Computed values

Task: estimate the HSE06+D3 result for boron iodide (P63/m) (at 8 GPa) (remark: without LO-TO splitting).
Answer: highest Γ-point phonon frequency 745 cm-1

Q: What does DFT-r2SCAN give for Al3 As2 Ga1 P1 Sb1 (Pm) (-0.5% (001) biaxial strain)?
A: The ΔE vs. the undeformed cell is 0.598 meV/atom and the average in-plane stress (tensile positive) is -0.813 GPa.

Q: What does DFT-PBEsol give for At1 H2 Na3 (I4/mmm) ((001) biaxial strain, ε_∥ = +2%, ε_⊥ = 0)?
A: The lowest q = 0 optical phonon frequency ν_opt (minus sign if imaginary) is 59.18 cm-1, the mean electronic dielectric constant ε_∞ is 3.807, the n_avg (long-wavelength limit, mean over directions) is 1.951 and the signed birefringence (n_ε − n_ω) is 0.016.

Task: estimate the HISS result for H6 Hf1 Mn1 (R-3m).
Answer: theoretical band-gap energy 0.00 eV